## EtSH adsorbed on amorphous SiO2 with 4.1 OH per nm², molecular adsorption, coverage 0.69 nm⁻²
HSE06-D3//r2SCAN+rVV10 results
remark: the same calculation in r2SCAN+rVV10 missed its lab check; one small patch, and a learned potential made the glass; the surface is metastable, as it has a lower form
adsorption energy (negative if bound): -0.82 eV